Simulation summary

LAK gives rhombohedral AgCuGa (R3m) an average Fermi velocity of 10.65 10⁵ m/s.

GGA-PBEsol gives hexagonal LiRh (P-6m2) (remark: doubtful) an average Fermi velocity of 3.472 10⁵ m/s.

LDA (VWN) predicts that hexagonal Mn$_2$SeTe (P-6m2) has an average Fermi velocity of 2.925 10⁵ m/s and a maximum local spin moment of 3.978 μB.

PBE+D3(BJ) predicts that simple cubic germanium (remark: doubtful) has an average Fermi velocity of 14.20 10⁵ m/s.

DFT-LDA gives hexagonal HgGeNP (P-6m2) (lattice fixed to that of HgSiNP) (remark: doubtful) an average Fermi velocity of 2.898 10⁵ m/s.

GGA-PBE gives TaNbP2 (P3m1) an average Fermi velocity of 2.016 10⁵ m/s.

GGA-PBEsol predicts that cubic zirconium monosilicide (ZrSi) (F-43m) (at 12 GPa) has an average Fermi velocity of 2.633 10⁵ m/s.

rSCAN gives monoclinic Bi$_3$Pb (Cm) (remark: doubtful) an average Fermi velocity of 7.860 10⁵ m/s.

optB88-vdW gives B2 IrAl (Pm-3m) (at 4 GPa) an average Fermi velocity of 3.827 10⁵ m/s.

GGA-PBE gives Hf2NiCu (Amm2) (+0.8% biaxial strain in the (010) plane) an average Fermi velocity of 2.137 10⁵ m/s.

DFT-LDA predicts that cubic BaGd (Pm-3m) has an average Fermi velocity of 1.427 10⁵ m/s and a maximum local spin moment of 6.831 μB.

GGA-PBE gives L12 Fe$_3$Ni (Pm-3m) (remark: doubtful) an average Fermi velocity of 2.548 10⁵ m/s.

r2SCAN meta-GGA predicts that hcp magnesium metal (P6$_3$/mmc) (remark: doubtful) has an average Fermi velocity of 9.245 10⁵ m/s.

GGA-PBEsol gives trigonal AgAuCuSn (P3m1) (remark: doubtful) an average Fermi velocity of 9.539 10⁵ m/s.

WC gives ZrN (P63/mmc) (remark: doubtful) an average Fermi velocity of 4.727 10⁵ m/s.

GGA-PBEsol gives hexagonal lanthanum aluminum germanide (LaAlGe) (P-6m2) (lattice fixed to that of LaGaGe) an average Fermi velocity of 3.716 10⁵ m/s.

r2SCAN meta-GGA gives In2NSb (R3m) (remark: doubtful) an average Fermi velocity of 5.009 10⁵ m/s.

GGA-PBEsol predicts that simple cubic arsenic has an average Fermi velocity of 16.40 10⁵ m/s.

WC predicts that AuCu3-type YSn$_3$ (Pm-3m) has an average Fermi velocity of 7.192 10⁵ m/s.

vdW-DF2 gives orthorhombic Li$_2$ScTa (Pmm2) (ε_[100] = +1.5%, uniaxial) an average Fermi velocity of 2.841 10⁵ m/s, a strain energy of 1.206 meV per atom and a σ (uniaxial, tension positive) of 1.176 GPa.

GGA-PBEsol predicts that trigonal Mo$_2$CuCo (P3m1) has an average Fermi velocity of 3.561 10⁵ m/s, a spin polarisation of the electronic states near the Fermi level of -9.18 % and a maximum local spin moment of 0.691 μB.

DFT-LDA gives cubic aluminum (Al) (Fm-3m) (remark: doubtful) an average Fermi velocity of 14.51 10⁵ m/s.

GGA-PBE gives orthorhombic HfTaSi$_2$ (Cmmm) (remark: doubtful) an average Fermi velocity of 5.283 10⁵ m/s.

GGA-PBE gives AuInS2 (P3m1) (remark: doubtful) an average Fermi velocity of 3.907 10⁵ m/s.

GGA-PBE predicts that InBSb2 (R3m) (remark: doubtful) has an average Fermi velocity of 4.530 10⁵ m/s.

rSCAN predicts that rhombohedral Ba$_2$C (R-3m) has an average Fermi velocity of 1.593 10⁵ m/s.

WC predicts that hexagonal HfZrN$_2$ (P-6m2) (ε_[1-100] = +0.5%, uniaxial) (remark: doubtful) has an average Fermi velocity of 4.678 10⁵ m/s.

MS2 gives orthorhombic CoPdGeSi (Pmm2) an average Fermi velocity of 3.872 10⁵ m/s.

vdW-DF-C09 gives tetragonal LiCu$_2$ (I4/mmm) (remark: doubtful) an average Fermi velocity of 8.060 10⁵ m/s.

revTPSS predicts that RuRh (R-3m) has an average Fermi velocity of 6.178 10⁵ m/s.

LAK predicts that tetragonal Au$_2$In (I4/mmm) (remark: doubtful) has an average Fermi velocity of 12.87 10⁵ m/s.

DFT-LDA gives moncheite (platinum ditelluride) (remark: doubtful) an average Fermi velocity of 5.453 10⁵ m/s.